Simulation summary

SrCo₂Ga₅ [Immm] by r2SCAN -> shear modulus 43 GPa, Young's modulus 105 GPa
HfZrN₂ [P6₃/mmc] by r2SCAN -> shear modulus 189 GPa, Young's modulus 457 GPa
ZnNiGeO4 [Imma] by r2SCAN+U -> shear modulus 82 GPa, Young's modulus 216 GPa
Er8Os5Ag3 [Pm-3m] by r2SCAN -> shear modulus 54 GPa, Young's modulus 142 GPa
Na14Li [I4/m] by r2SCAN -> shear modulus 3 GPa, Young's modulus 8 GPa
Pt8GeB3 [P-3m1] by r2SCAN -> shear modulus 52 GPa, Young's modulus 143 GPa
Mg₃Be₄Te₇ [C2] by r2SCAN+rVV10 -> shear modulus 25 GPa, Young's modulus 63 GPa
Rb2NpO4 [I4/mmm] by r2SCAN -> shear modulus 27 GPa, Young's modulus 69 GPa
Ho3Pd2Ge3 [Cmcm] by r2SCAN -> shear modulus 58 GPa, Young's modulus 147 GPa
Y₂HfO₅ [Pnma] by r2SCAN -> shear modulus 75 GPa, Young's modulus 195 GPa
LiBiO2(OH)2 [P1] by r2SCAN+D4 -> shear modulus 29 GPa, Young's modulus 74 GPa
RbHfAsSe [Pmmn] by r2SCAN -> shear modulus 13 GPa, Young's modulus 35 GPa
La₁₇ScZn₁₈Si₁₈ [P6̄2m] by r2SCAN -> shear modulus 61 GPa, Young's modulus 146 GPa
SrCaNi2B2N2 [Pmma] by r2SCAN+rVV10 -> shear modulus 70 GPa, Young's modulus 179 GPa
Ti₂Ta₂SiB₆ [P6̄m2] by r2SCAN -> shear modulus 173 GPa, Young's modulus 425 GPa
CsPdGa₂ [R3̄m] by r2SCAN+rVV10 -> shear modulus 18 GPa, Young's modulus 47 GPa